{"compound": "tetragonal Ni5AgSe", "space_group": "P4/mmm", "method": "optB88-vdW", "D(E) averaged from about 0.2 eV below to about 0.2 eV above E_F [states/eV per atom]": 0.983}
{"compound": "Ta5Rh", "space_group": "Cmmm", "system": "+1% uniaxial strain along [100]", "method": "HSE06", "D(E) averaged from about 0.2 eV below to about 0.2 eV above E_F [states/eV per atom]": 0.543, "elastic strain energy [meV atom⁻¹]": 1.150, "uniaxial stress (tension positive) [GPa]": 1.619}
{"compound": "Zr6GeSb", "space_group": "Pm-3", "method": "LDA", "D(E) averaged from about 0.2 eV below to about 0.2 eV above E_F [states/eV per atom]": 1.285}
{"compound": "Ti4AuHgC2", "space_group": "P-6m2", "method": "WC", "D(E) averaged from about 0.2 eV below to about 0.2 eV above E_F [states/eV per atom]": 0.696}
{"compound": "orthorhombic Eu2BiSb2", "space_group": "Immm", "system": "external pressure of 2 GPa", "method": "PBEsol", "D(E) averaged from about 0.2 eV below to about 0.2 eV above E_F [states/eV per atom]": 1.857, "electron spin polarization in an energy window around E_F [%]": 81.29, "maximum spin magnetic moment on a single atom [μB]": 6.512}
{"compound": "RuNi6Pd2", "space_group": "Immm", "method": "PBEsol", "remark": "doubtful", "D(E) averaged from about 0.2 eV below to about 0.2 eV above E_F [states/eV per atom]": 1.448, "maximum spin magnetic moment on a single atom [μB]": 1.035}
{"compound": "TiNbPd8", "space_group": "P4/m", "system": "at 2 GPa", "method": "PBEsol", "D(E) averaged from about 0.2 eV below to about 0.2 eV above E_F [states/eV per atom]": 0.900}
{"compound": "rhombohedral CaYSeS", "space_group": "R3m", "method": "MS2", "D(E) averaged from about 0.2 eV below to about 0.2 eV above E_F [states/eV per atom]": 0.348, "average Fermi velocity [10⁵ m/s]": 6.243}
{"compound": "monoclinic RhCu5", "space_group": "C2/m", "method": "LDA (VWN)", "D(E) averaged from about 0.2 eV below to about 0.2 eV above E_F [states/eV per atom]": 0.512}
{"compound": "monoclinic Fe2PdNi6", "space_group": "C2/m", "method": "HSE06", "D(E) averaged from about 0.2 eV below to about 0.2 eV above E_F [states/eV per atom]": 0.324, "electron spin polarization in an energy window around E_F [%]": -31.77, "maximum spin magnetic moment on a single atom [μB]": 3.454}
{"compound": "hexagonal Fe6AlGaB", "space_group": "P-6", "system": "FM spin arrangement", "method": "MS-PBEl", "D(E) averaged from about 0.2 eV below to about 0.2 eV above E_F [states/eV per atom]": 0.618, "electron spin polarization in an energy window around E_F [%]": -49.49, "maximum spin magnetic moment on a single atom [μB]": 2.496}
{"compound": "BaZnGa2Al", "space_group": "I-4m2", "method": "PBEsol+D3", "D(E) averaged from about 0.2 eV below to about 0.2 eV above E_F [states/eV per atom]": 0.333}
{"compound": "rhombohedral Ag3InSnBi", "space_group": "R3", "method": "r2SCAN+rVV10", "remark": "doubtful", "D(E) averaged from about 0.2 eV below to about 0.2 eV above E_F [states/eV per atom]": 0.285}
{"compound": "orthorhombic CuAu5In2", "space_group": "Pmm2", "method": "r2SCAN-L", "D(E) averaged from about 0.2 eV below to about 0.2 eV above E_F [states/eV per atom]": 0.320}
{"compound": "Ni5Sn", "space_group": "C2/m", "method": "r²SCAN", "D(E) averaged from about 0.2 eV below to about 0.2 eV above E_F [states/eV per atom]": 1.172}
{"compound": "hexagonal Pt2Co3In3", "space_group": "P-62m", "method": "optPBE-vdW", "D(E) averaged from about 0.2 eV below to about 0.2 eV above E_F [states/eV per atom]": 0.955, "electron spin polarization in an energy window around E_F [%]": -71.16, "maximum spin magnetic moment on a single atom [μB]": 1.309}